With GFN1-xTB (tight binding), we obtain for GeSi5N8 (No. 6) (under uniaxial strain of +1.6% in the [100] direction, other dimensions fixed) an energy relative to the unstrained cell of 2.603 meV/atom and a uniaxial stress, positive in tension of 4.485 GPa.
With PET-OMat-S (machine-learned potential), we obtain for Cu2InScO4 (No. 164) ((11-20) biaxial strain, ε∥ = +1.5%, ε⊥ = 0) an energy relative to the unstrained cell of 6.472 meV/atom and a mean in-plane stress, positive in tension of 4.896 GPa.
Calculations on CaF2 (No. 136) ((001) plane strained biaxially by +2.4%) with PET-MAD-S 1.6+D3(BJ) (machine-learned potential) yield an energy relative to the unstrained cell of 5.880 meV/atom and a mean in-plane stress, positive in tension of 2.411 GPa.
With r2SCAN meta-GGA, we obtain for InGaPAs (No. 160) ((0001) plane strained biaxially by +1.2%) an energy relative to the unstrained cell of 3.288 meV/atom and a mean in-plane stress, positive in tension of 1.767 GPa.
Calculations on Ti2TaAl3 (Pmmm) (+1% biaxial strain in the (100) plane) with SevenNet-0 (machine-learned potential) yield an energy relative to the unstrained cell of 1.149 meV/atom and a mean in-plane stress, positive in tension of 1.036 GPa.
Calculations on HfNiSi (F-43m) (+1.5% biaxial strain in the (001) plane) with SevenNet-0 (machine-learned potential) yield an energy relative to the unstrained cell of 5.072 meV/atom and a mean in-plane stress, positive in tension of 3.291 GPa.
With PBEsol+U, we obtain for LaAgTi2O6 (No. 123) ((001) plane strained biaxially by +2.4%) an energy relative to the unstrained cell of 13.85 meV/atom and a mean in-plane stress, positive in tension of 7.544 GPa.
With r2SCAN meta-GGA, we obtain for InGa4AlSb6 (No. 8) ((001) plane strained biaxially by -1.5%) an energy relative to the unstrained cell of 4.308 meV/atom and a mean in-plane stress, positive in tension of -1.535 GPa.
Calculations on BaAg2ZrTe4 (No. 35) (under uniaxial strain of +3% in the [100] direction) with SevenNet-l3i5 (machine-learned potential) yield an energy relative to the unstrained cell of 1.830 meV/atom and a uniaxial stress, positive in tension of 0.603 GPa.
Calculations on ZrTi3N4 (No. 221) (under uniaxial strain of -2% in the [001] direction) with MACE-MPA-0 (machine-learned potential) yield an energy relative to the unstrained cell of 6.328 meV/atom and a uniaxial stress, positive in tension of -10.12 GPa.
Calculations on InGaAl4N6 (Cm) (-0.75% uniaxial strain along [010]) with DFT (PBEsol) yield an energy relative to the unstrained cell of 0.584 meV/atom and a uniaxial stress, positive in tension of -2.093 GPa.
With SevenNet-l3i5 (machine-learned potential), we obtain for Ni3Au2Cd3 (No. 47) (+2.25% [100]/[001] shear strain) an energy relative to the unstrained cell of 0.999 meV/atom and a shear stress of 0.875 GPa.
Calculations on Fe2Ni3 (R-3m) (+1.5% biaxial strain in the (0001) plane, other dimensions held) with EAM (force field) yield an energy relative to the unstrained cell of 5.503 meV/atom and a mean in-plane stress, positive in tension of 5.058 GPa.
Calculations on Ru2Cu5Al5 (No. 146) ((0001) biaxial strain, ε∥ = +2%, ε⊥ = 0) with PET-OMat-S (machine-learned potential) yield an energy relative to the unstrained cell of 9.308 meV/atom and a mean in-plane stress, positive in tension of 5.122 GPa.
With optB86b-vdW, we obtain for Cd2HgS2Se (P3m1) (+0.8% biaxial strain in the (0001) plane) an energy relative to the unstrained cell of 0.846 meV/atom and a mean in-plane stress, positive in tension of 0.672 GPa.
Calculations on Ca3Ag3P2As (No. 174) (under uniaxial strain of -2% in the [1-100] direction) with PET-OMat-S (machine-learned potential) yield an energy relative to the unstrained cell of 2.429 meV/atom and a uniaxial stress, positive in tension of -1.899 GPa.
With SevenNet-0 (machine-learned potential), we obtain for sillimanite (Al2SiO5) (No. 62) ((100) plane strained biaxially by +1.5%) an energy relative to the unstrained cell of 4.269 meV/atom and a mean in-plane stress, positive in tension of 4.217 GPa.
Calculations on TaNbO5 (Pm) (+1% uniaxial strain along [001]) with PET-OMat-S (machine-learned potential) yield an energy relative to the unstrained cell of -0.082 meV/atom and a uniaxial stress, positive in tension of -0.038 GPa.
Calculations on Cu4SnSiO8 (No. 10) ((001) plane strained biaxially by +3%) with PET-OMat-S (machine-learned potential) yield an energy relative to the unstrained cell of 13.61 meV/atom and a mean in-plane stress, positive in tension of 6.604 GPa.
With GFN1-xTB (tight binding), we obtain for Sn2Ge5Si (Pm) (+3% uniaxial strain along [100]) an energy relative to the unstrained cell of 4.610 meV/atom and a uniaxial stress, positive in tension of 2.057 GPa.
With DFT (PBEsol), we obtain for SiSn (No. 8) ((001) plane strained biaxially by -1%) an energy relative to the unstrained cell of 1.874 meV/atom and a mean in-plane stress, positive in tension of -1.128 GPa.
With PET-MAD-S 1.6 (machine-learned potential), we obtain for Ti2WMoC4 (No. 12) ((001) plane strained biaxially by +2%) an energy relative to the unstrained cell of 12.78 meV/atom and a mean in-plane stress, positive in tension of 9.828 GPa.
With PET-OMat-S (machine-learned potential), we obtain for Au3Cu3Sn2 (No. 38) (under uniaxial strain of +3% in the [100] direction) an energy relative to the unstrained cell of 1.766 meV/atom and a uniaxial stress, positive in tension of 1.093 GPa.
With PET-OMat-S (machine-learned potential), we obtain for BaCd2P2 (P-3m1) (+1.6% biaxial strain in the (0001) plane) an energy relative to the unstrained cell of 4.039 meV/atom and a mean in-plane stress, positive in tension of 1.464 GPa.